First-principles data

hexagonal La2O3 [#164], Li_{La} center; DD-RSH-CAM (remark: this charge state isn't settled); dNN(Li–O) at q = +2 1.93 Å; displacement of Li from the lattice site in charge state +2 0.75 Å; dNN(Li–O) at q = +1 1.95 Å; displacement of Li from the lattice site in charge state +1 0.73 Å; dNN(Li–O) at q = 0 1.99 Å; displacement of Li from the lattice site in charge state 0 0.59 Å